| compound | case | method | remark | Hf 4f7/2 core-level shift with respect to the substrate line [eV] | initial-state contribution to the substrate-referenced hafnium 4f7/2 binding-energy shift [eV] | Hf 4f7/2 final-state shift vs. the substrate line [eV] |
|---|---|---|---|---|---|---|
| hydroxylated monoclinic HfO2 (-111) facet with 2.3 terminal OH and 2.3 μ-OH groups per nm² | surface Hf atom (bonded to 6 O, and to O of the adsorbate; 1.8 Å below the adsorbate-free surface's top heavy atom) beside intact adsorbed BuOH, surface coverage 0.76 nm⁻² | r2SCAN ΔSCF on r2SCAN+rVV10 geometries | its lab check passed, but had no case like this; less sure for a transition metal in a compound | 0.15 | 0.08 | 0.07 |